Simulation summary

Formula & Symmetry & Case & Theory & Remark & Mean electron mass [electron masses] \\
\hline
triclinic C$_4$H$_8$N$_2$O$_2$Se & P-1, #2 & (010) biaxial strain, ε$_∥$ = +1%, ε$_⊥$ = 0 & r²SCAN+D3(BJ) & doubtful: the cell may not be fully relaxed & 3.68 \\
CO2 & Pa-3 & at 4 GPa & LDA & - & 1.30 \\
hexagonal NaCuSe & P6$_3$/mmc, #194 & - & r2SCAN & - & 0.09 \\
Ti2P2O9 & P21/c & +1.6% uniaxial strain along [010] & HSE06 & doubtful & 5.57 \\